Computed values

DFT-PBEsol gives a Mo-for-C substitution in 4H-SiC (4H phase, off-center Mo_C(h) in the +2 charge state, akin to a vacancy-interstitial complex) (remark: from a small supercell, whose images affect the defect strongly) a distance from Mo to Si (the nearest Si among the neighbors of Mo and of its starting site) of 2.20 Å, a stretching force constant between Mo and Si (the nearest Si among the neighbors of Mo and of its starting site) of 19.2 eV/Å², a distance from Mo to C (the 2 nearest C among the neighbors of Mo and of its starting site) of 2.22 Å, a stretching force constant between Mo and C (the 2 nearest C among the neighbors of Mo and of its starting site) of 9.9 eV/Å², a distance from Mo to Si (the 2nd to 3rd nearest Si among the neighbors of Mo and of its starting site) of 2.33 Å and a stretching force constant between Mo and Si (the 2nd to 3rd nearest Si among the neighbors of Mo and of its starting site) of 11.4 eV/Å².